First-principles data

DFT-PBEsol run on ordered Zr0.5Ti0.5O2(010) in P2_1/m, 7.2-Å-thick slab finished: mean nearest-neighbour distance = 1.905 Å, z_max − z_min of the slab's atomic positions = 5.640 Å, minimum interatomic distance = 1.781 Å
rev-vdW-DF2 run on InCr3O4Cl4 in Fmm2, sheet, 2 layers finished: mean nearest-neighbour distance = 2.120 Å, separation of the outermost nuclei along the surface normal = 13.16 Å, mean interlayer spacing ⟨d⟩ = 7.918 Å
DFT-PBE run on NaAgO(110) in F-43m, 8.1-Å-thick slab finished: mean nearest-neighbour distance = 2.222 Å, z_max − z_min of the slab's atomic positions = 6.671 Å, minimum interatomic distance = 2.130 Å
DFT-PBEsol run on MgZnO2 in R-3m, (10-10) surface, 3.5 Å film finished: mean nearest-neighbour distance = 1.979 Å, z_max − z_min of the slab's atomic positions = 2.311 Å, minimum interatomic distance = 1.962 Å